Computed values

Compound	Space group	Case	Functional	Remark	Result
VFe4AlSi2	R-3m	(11-20) surface, 9.8 Å film	PBEsol	-	calculated band gap 0.0 eV
Sr2CaAg2	P4/mbm	neutral Ca vacancy, 30-atom cell, from the pure elements	AM05	doubtful: it includes the strain energy of another functional's geometry	formation energy 1.4 eV
InLa3Mg2	P4/mmm, #123	(101) slab, 14.8 Å thick film	optB86b-vdW	-	density of states within about 0.2 eV of the Fermi level 1.196 states/eV per atom
Cu5Co3Ru2	P-6m2, #187	Ag dopant on a Cu site (AgCu) (site 1 of 3), 20% Ag substitution	PBEsol+DMFT	-	largest lasting moment of a d shell in the paramagnet 0.600 μB; largest instantaneous moment of a d shell 1.584 μB